HSE run on MgSc2Au in Fm-3m finished: density of states within about 0.2 eV of the Fermi level = 0.485 states/eV per atom, mean Fermi velocity = 5.323 10⁵ m/s, shear modulus (Hill average) = 43.52 GPa, Young's modulus (Hill average) = 110.5 GPa, elastic constant C11 = 113.9 GPa, elastic constant C12 = 63.03 GPa
HSE run on L10 MnPd in P4/mmm, under uniaxial strain of -0.75% in the [110] direction finished: calculated band gap = 0.0 eV
PET-OMAD-S (machine-learned potential) run on Mg4CdSSe4 in Imm2 finished: bulk modulus = 47 GPa
r²SCAN run on MgIn2GeO6 in R-3 finished: hole mass (harmonic mean over directions) = 1.800 m_e
SevenNet-0 (machine-learned potential) run on ZrRu2Zn in P4/mmm finished: lowest optical phonon at the zone centre (negative if imaginary) = 67.01 cm⁻¹
HISS run on Cu5Si in P-62m, under uniaxial strain of -2% in the [11-20] direction finished: volume = 12 Å³ per atom
PET-OMat-S (machine-learned potential) run on CuAu2In in P4/mmm finished: lowest optical phonon at the zone centre (negative if imaginary) = 32.50 cm⁻¹
GGA-PBEsol run on ZnGa2S2Te2 in C2 finished: electron effective mass = 0.23 electron masses